When AlScLa2O6 [R-3] (ε_[1-100] = -0.5%, uniaxial) is calculated with GGA-PBEsol, the effective mass of electrons is 0.91 m₀.